First-principles data

Within LDA, the (100) surface of CaPdCd (Pnma) (10.8 Å film) is found to have a vacuum work function of 4.30 eV. Within HSE06, the cubic ZnInSn (110) surface (F4̄3m, #216) (9.3 Å film) is found to have a vacuum work function of 4.08 eV. Within optB88-vdW, the tetragonal MoGaO₄ (110) surface (I4₁md, #109) (4.6 Å film) (remark: doubtful) is found to have a vacuum work function of 5.12 eV. the tetragonal Ru₂IrSi₃ (101) surface (P4/mmm, #123) (8.4 Å film) was studied in mBEEF, where its vacuum work function equals 4.70 eV. Within LDA, the tetragonal Ti₃Fe₂Ga (101) surface (P4/mmm, #123) (8.3 Å film) is found to have a vacuum work function of 4.07 eV. the tetragonal VIr₈ (110) surface (I4/mmm, #139) (11.4 Å film) was studied in PBEsol, where its vacuum work function equals 5.41 eV. Within r²SCAN+rVV10, the cubic ZrNiBi (110) surface (F4̄3m, #216) (6.6 Å film) is found to have a vacuum work function of 4.06 eV. Within PBEsol, the (100) surface of IrSn4 (P4/nbm) (12.7 Å film) is found to have a vacuum work function of 4.24 eV. The (11-20) surface of La2Ni3Ge (P-6m2) (8.2 Å film) was studied in HSE06, where its vacuum work function equals 3.54 eV. the tetragonal Co₈Ga (001) surface (I4/mmm, #139) (3.5 Å film) was studied in r2SCAN, where its vacuum work function equals 4.47 eV. Within HSE06, the trigonal Sc₃HfC₂Sb₂ (112̄0) surface (P3m1, #156) (5.1 Å film) is found to have a vacuum work function of 3.74 eV. The (100) surface of Np2Rh2In (P4/mbm) (7.5 Å film) was studied in PBEsol, where its vacuum work function equals 3.30 eV. Within r2SCAN, the tetragonal Zr₂Ni₂Au (100) surface (P4/mbm, #127) (10.4 Å film) is found to have a vacuum work function of 3.60 eV. A thin film exposing the (110) face of MgZrPd₂ (about 9 Å thick, with Ga for the outermost Mg) was studied in PBEsol, where its vacuum work function equals 4.03 eV. Within WC, the tetragonal CaLaZn (100) surface (I4mm, #107) (5.4 Å film) is found to have a vacuum work function of 2.19 eV. A thin film exposing the (110) face of YMnAu₄ (about 8 Å thick, with Cu for the outermost Au) was studied in HSE06, where its vacuum work function equals 3.70 eV.